Computed values

compound & symmetry & case & functional & remark & result \\
\hline
2H-tungsten(IV) selenide & P6$_{3}$/mmc & vacancy–N defect pair (VSe–NSe), 2H polytype, at the measured lattice, charge +1, C3v symmetry, local vibrational mode: the highest of 2, 2-fold degenerate & GGA-PBEsol & - & harmonic vibrational frequency 710 cm^-1 \\
α-Al$_{2}$O$_{3}$(0001) (hydroxylated, bridging OH: 15.3 nm⁻²) & - & band of the O-H stretch of OH bonded to two Al (the higher in wavenumber of 2 such; 3 modes per cell) at the reacting site before the step O-H* + Si(nPr)Cl3 → O-Si(nPr)Cl2* + HCl, 1.4 nm² cell & rev-vdW-DF2 & such values missed their lab check in r2SCAN+rVV10 & intensity-weighted centroid of the harmonic frequencies 3732 cm^-1 \\
aluminium arsenide & - & O–C defect pair (OAs–CAs), charge 0, Cs symmetry, local vibrational mode: the 9th highest of 12 found about its light atoms, mostly of atoms other than the defect's C and O, in a phonon gap & r²SCAN & its lab check passed, but had no case like this; further local modes may be missing & harmonic vibrational frequency 258 cm^-1; harmonic vibrational wavenumber after ¹²C → ¹³C isotopic substitution of the defect's C 257 cm^-1 \\
wurtzite AlN & P63mc & interstitial N next to interstitial N, charge -2, Cs symmetry, local vibrational mode: the highest of 2 & PBEsol at r2SCAN's lattice & - & harmonic vibrational frequency 1034 cm^-1 \\
β-Si3N4(0001) with 6.0 NH2 and 6.0 NH per nm² & - & band of the bend of NH bonded to two Si (the 3rd highest in wavenumber of 3 such; one mode per cell) at the reacting site after the step N-H* + HfI4 → N-HfI3* + HI, 1.5 nm² cell & rev-vdW-DF2 & such values missed their lab check in r2SCAN+rVV10; the product may have lower forms & harmonic frequency 796 cm^-1 \\
otherwise H-covered Si(001)-2×1 & - & band of the antisymmetric B-H stretch of BH2 bonded to two Si (one mode per cell) at the reacting site after the step BH3(g) → BH2* + H* (at neighbouring atoms of two dimers in one row (bare Si and bare Si)), 2.4 nm² cell & r2SCAN+rVV10 & the product may have lower forms & harmonic frequency 2645 cm^-1; Morse-estimated fundamental ν$_{01}$ 2545 cm^-1; vibrational wavenumber in the harmonic approximation with hydrogen exchanged for deuterium 1976 cm^-1 \\
Ge(100)-(2×1), with one SH and one H on each dimer, and every SH on the same side of the row & - & band of the S-H stretch of weakly hydrogen-bonded SH bonded to Ge (one mode per cell) at the reacting site after the step S-H* + MoO2Cl2 → S-MoO2Cl* + HCl, 1.3 nm² cell & rev-vdW-DF2 & the product may have lower forms & harmonic frequency 2494 cm^-1 \\
alpha-cristobalite SiO$_{2}$ (101) surface carrying 4.9 × 10¹⁴ single silanols/cm² & - & band of the O-H stretch of hydrogen-bonded OH bonded to Si (the highest in wavenumber of 4 such; one mode per cell) at the reacting site before the step Si-O-H* + HfCl4 → Si-O-HfCl3* + HCl (earlier: SiCl4 binds at O-H and loses Cl as HCl, then H2O replaces the grafted group's Cl with OH, releasing HCl (three times)), 1.6 nm² cell & r2SCAN+rVV10 & such values missed their lab check in r2SCAN+rVV10 & harmonic frequency 3657 cm^-1; vibrational wavenumber in the harmonic approximation with hydrogen exchanged for deuterium 2663 cm^-1 \\
a-InGaZnO$_{4}$ terminated by OH at an areal density of 6.9 nm⁻² & - & band of the antisymmetric Mo-O stretch of O bonded to Mo (one mode per cell) at the reacting site before the step O-MoO2Cl* + H2O → O-MoO2(OH)* + HCl (earlier: MoO2Cl2 binds at O-H and loses Cl as HCl), 1.2 nm² cell & GGA-PBEsol & such values missed their lab check in r2SCAN+rVV10; one small patch, and a learned potential made the glass & harmonic frequency 915 cm^-1 \\
hydroxylated (-111) surface of monoclinic HfO$_{2}$ with 2.3 terminal OH/nm² and 2.3 bridging OH/nm² & - & band of the bend of OH bonded to two Hf (the 2nd highest in wavenumber of 4 such; one mode per cell) at the reacting site after the step O-H* + SiCl4 → O-SiCl3* + HCl, 1.3 nm² cell & rev-vdW-DF2 & such values missed their lab check in r2SCAN+rVV10; the product may have lower forms & harmonic frequency 986 cm^-1 \\
calcium difluoride & Fm-3m & H interstitial (H$_{i}$), charge +1, D2h symmetry, local vibrational mode: the 2nd highest of 3, a bend or wag of H across its bonds to F and F & PBEsol at r2SCAN's lattice & - & harmonic vibrational frequency 1577 cm^-1 \\
NH$_{2}$/H-terminated GaN(10-10) (one NH$_{2}$ on each surface Ga, one H on each surface N) & - & band of the antisymmetric deformation of CH3 bonded to Si (6 modes per cell) at the reacting site after the step N-H* + SiMe3(NMe2) → N-SiMe3* + HNMe2, 1.0 nm² cell & r2SCAN+rVV10 & the product may have lower forms & intensity-weighted centroid of the harmonic frequencies 1444 cm^-1; vibrational wavenumber in the harmonic approximation with hydrogen exchanged for deuterium 1042 cm^-1 \\
bare iridium (111) substrate & - & band of the Ir-H stretch of IrH bonded to 9 Ir (one mode per cell) at the reacting site before the step Br* + H* → HBr (earlier: HBr dissociates at a bond to H), 1.0 nm² cell & r2SCAN+rVV10 & such values missed their lab check in r2SCAN+rVV10 & harmonic frequency 2190 cm^-1; Morse-estimated fundamental ν$_{01}$ 2106 cm^-1; vibrational wavenumber in the harmonic approximation with hydrogen exchanged for deuterium 1553 cm^-1 \\
bare aluminum (111) substrate & - & band of the skeletal bend at C bonded to Al and O (mixed with the skeletal bend at Al bonded to 9 Al and C; one mode per cell) at the reacting site after the step Ru(dmbd)(CO)3 → Ru(dmbd)(CO)2* + CO* (dmbd = 2,3-dimethylbutadiene), 1.1 nm² cell & rev-vdW-DF2 & such values missed their lab check in r2SCAN+rVV10; the product may have lower forms & harmonic frequency 283 cm^-1 \\
carbon & Fd-3m & H–Mg defect pair (H$_{i}$–Mg$_{C}$), charge 0, Cs symmetry, local vibrational mode: the 2nd highest of 2, a bend or wag of H across its bond to C & RPBE at r2SCAN's lattice & may depend on the cell's size and k-points & harmonic vibrational frequency 1613 cm^-1 \\
bare molybdenum (110) substrate & - & band of the W-C stretch of C bonded to three Mo, O and W (one mode per cell) at the reacting site after the step W(CO)6 → W(CO)5* + CO*, 1.1 nm² cell & GGA-PBEsol & such values missed their lab check in r2SCAN+rVV10; the product may have lower forms & harmonic frequency 389 cm^-1 \\
zinc monoxide & - & vacancy–S defect pair (VZn–SO), charge 0, Cs symmetry, local vibrational mode: the highest of 4 found about its light atoms, mainly a stretch of O-S & r²SCAN & its lab check passed, but had no case like this; may lie within the host's longitudinal optical band & harmonic vibrational frequency 597 cm^-1; ω$_{harm}$ (³²S → ³⁴S at the defect S atom) 593 cm^-1 \\
cubic scandium sesquioxide & Ia-3 & vacancy–N defect pair (VSc–NO), charge +4, C1 symmetry, local vibrational mode: the highest of 5 found about its light atoms & RPBE at r2SCAN's lattice & its lab check passed, but had no case like this & harmonic vibrational frequency 1453 cm^-1 \\
(0001)-oriented SiC (4H polytype) with one hydrogen atom bonded to each uppermost silicon atom & - & gain peak (mostly the antisymmetric deformation of CH3 bonded to N; the higher in wavenumber of 2 such) in the infrared difference spectrum (after less before, reacting groups only, field normal to the surface, 20 cm-1 line width) of the step Si-H* + Hf(NMe2)4 → Si-Hf(NMe2)3* + HNMe2, 1.0 nm² cell & r2SCAN+rVV10 & the product may have lower forms & harmonic frequency 1507 cm^-1 \\
gallium monophosphide & - & H–O defect pair (H$_{i}$–O$_{P}$), charge 0, C3v symmetry, local vibrational mode: the highest of 4, mainly a stretch of Ga-H & HSE06 at r2SCAN's lattice & the cell may be too small & harmonic vibrational frequency (64-site supercell, single k-point) 2104 cm^-1 \\
bare rhodium (111) substrate & - & band of the torsion of CH3 bonded to two Rh (one mode per cell) at the reacting site after the step AlMe3 → AlMe2* + Me*, 1.0 nm² cell & GGA-PBEsol & such values missed their lab check in r2SCAN+rVV10; the product may have lower forms & harmonic frequency 289 cm^-1 \\
magnesium monoxide & - & N–B defect pair (NO–BMg), charge 0, Cs symmetry, local vibrational mode: the highest of 4, shared by the defect's B and N & r²SCAN & its lab check passed, but had no case like this & harmonic vibrational frequency 1224 cm^-1; harmonic wavenumber after ¹⁴N → ¹⁵N isotopic substitution at the defect N atom 1211 cm^-1; harmonic wavenumber ν̃ after ¹¹B → ¹⁰B isotope substitution of the defect boron atom 1262 cm^-1 \\
indium monophosphide & - & H–B defect pair (H$_{i}$–B$_{In}$), charge +1, C3v symmetry, local vibrational mode: the 2nd highest of 10, 2-fold degenerate & r²SCAN & - & harmonic vibrational frequency 636 cm^-1; harmonic vibrational frequency (64-site supercell, single k-point) 642 cm^-1; harmonic wavenumber ν̃ after ¹¹B → ¹⁰B isotope substitution of the defect boron atom 662 cm^-1 \\
cubic yttrium sesquioxide & Ia-3 & O–Hf defect pair (O$_{i}$–Hf$_{Y}$), charge -1, C1 symmetry, local vibrational mode: the 2nd highest of 3 & PBEsol at r2SCAN's lattice & its lab check passed, but had no case like this; may lie within the host's longitudinal optical band & harmonic vibrational frequency 614 cm^-1 \\